Calculated properties

When HfWCSi (No. 160) is calculated with r2SCAN, the density is 11.74 g/cm³, the mean distance to the nearest neighbour is 2.290 Å, the lattice constant a is 3.244 Å, the lattice constant c is 18.74 Å and the mean distance from the W site to its 3 nearest neighbours is 2.161 Å. When Mg₃Hg₂STe₄ (No. 160) is calculated with r2SCAN, the volume is 32.2 Å³/atom. We ran mBEEF on scheelite-type barium tungstate (-2.4% uniaxial strain along [001]) and found that its volume is 17.1 Å³/atom. We ran optB88-vdW on C₃F₅AuClN (No. 11) (remark: doubtful) and found that its mean electron mass is 2.31 m_e.